Computed values

formula  case  theory  remark  result
clean W(110)  reaction SiH(NMe2)3 → SiH(NMe2)2* + NMe2* (SiH(NMe2)3 = tris(dimethylamino)silane) at a full inhibitor layer of (dimethylamino)trimethylsilane (bound by SiMe3(NMe2) → SiC5H14N* + ½ H2; 2.0 per nm²), slab cell with a surface area of 1.48 nm²  r²SCAN+rVV10  not checked against measurements; other bonds change too; the inhibitors move aside, over an unknown barrier; the top may be a constrained point on the way into the layer  transition-state energy (relative to the separated reactants) 0.76 eV
clean Cu(111)  reaction [C4H9S]* + Ta(NtBu)(NMe2)3 → NMe2* + [C4H9S]Ta(NtBu)(NMe2)2* (Ta(NtBu)(NMe2)3 = (tert-butylimido)tris(dimethylamido)tantalum) at a full inhibitor layer of butanethiol (bound by BuSH → C4H9S* + ½ H2; 6.1 per nm²), less one molecule per cell,, slab cell with a surface area of 1.48 nm²  optB88-vdW//r²SCAN+rVV10  not checked against measurements; a higher saddle may lie on the way; a surface atom is drawn up, over an unknown barrier; an inhibitor lifts off the surface, over an unknown barrier; an unconfirmed saddle; includes a rearrangement of the surface; the top may be a constrained point on the way into the layer  transition-state energy (relative to the separated reactants) 1.17 eV; activation barrier (from the adsorbed state) 2.11 eV
bare Ru(10-10)  reaction HfCl4 → HfCl4* (between the inhibitors) at a full inhibitor layer of (dimethylamino)trimethylsilane (bound by SiMe3(NMe2) → SiC5H14N* + ½ H2; 2.2 per nm²), 0.92 nm² cell  optB88-vdW//r²SCAN+rVV10  not checked against measurements; its electronic state is in doubt; r2SCAN+rVV10's magnetism here may be an artefact; the top may be a constrained point on the way into the layer  transition-state energy (relative to the separated reactants) -0.48 eV; activation barrier (from the adsorbed state) 0.44 eV
bare TiN(100)  reaction [C6H6N]* + ZrCp(NMe2)3 → NMe2* + [C6H6N]Zr(C5H5)(NMe2)2 (ZrCp(NMe2)3 = (cyclopentadienyl)tris(dimethylamido)zirconium) at a full inhibitor layer of aniline (bound by aniline → C6H6N* + ½ H2; 4.5 per nm²), 1.78 nm² cell  rev-vdW-DF2//r²SCAN+rVV10  not checked against measurements; from a constrained structure, not a true saddle  transition-state energy (relative to the separated reactants) 5.34 eV
adsorbate-free amorphous HfO2  reaction Ru(tmm)(CO)3 → Ru(tmm)(CO)2* + CO (Ru(tmm)(CO)3 = tricarbonyl(trimethylenemethane)ruthenium) at a full inhibitor layer of aniline (bound by aniline → C6H6N* + H*; 1.7 per nm²), slab cell with a surface area of 1.19 nm²  ωB97M-V//r²SCAN+rVV10  not checked against measurements; an unconfirmed saddle; one patch of a glass that a learned potential made  transition-state energy (relative to the separated reactants) 1.00 eV; activation barrier (from the adsorbed state) 1.83 eV; shift of the transition-state energy by the inhibitor (inhibited less uninhibited surface, each at its best site) 0.85 eV
amorphous Al2O3 with 7.2 OH per 100 Å² of surface  reaction C10H23Si* + H2 → C10H24Si + H* at a full inhibitor layer of (dimethylamino)dimethyl(octyl)silane (bound by SiMe2(nOct)(NMe2) + H* → SiC10H23* + C2H7N; 2.7 per nm²), slab cell with a surface area of 1.11 nm²  rev-vdW-DF2//r²SCAN+rVV10  r2SCAN+rVV10 missed its lab check on layers' densities and losses; a lower path may exist; crowded by its periodic images; one patch of a glass that a learned potential made; the slab has a lower form  transition-state energy (relative to the separated reactants) 2.22 eV
amorphous SiO2 with 4.1 OH per 100 Å² of surface  reaction O-[C3H9Si]* + SiH2I2 → O-SiH2I* + [C3H9Si]I at a full inhibitor layer of (dimethylamino)trimethylsilane (bound by SiMe3(NMe2) + H* → SiC3H9* + C2H7N; 2.8 per nm²), slab cell with a surface area of 1.45 nm²  HSE06-D3(BJ)//r²SCAN+rVV10  not checked against measurements; one patch of a glass that a learned potential made; the slab has a lower form  transition-state energy (relative to the separated reactants) 1.76 eV; activation barrier (from the adsorbed state) 2.37 eV; reaction energy (from the separated reactants to the adsorbed products) -0.20 eV; reaction energy (from the separated reactants to the separated products) 0.15 eV